Calculated properties

[rev-vdW-DF2 with HSE06 band edges] zinc telluride ZnTe in F4̄3m, #216, Wᵢ center, each chemical potential set to the energy per atom of the pure element (remark: a lower state may be missing; not checked against measurements): formation energy with Fermi level in mid gap = 5.45 eV, most stable charge with Fermi level in mid gap = 1 e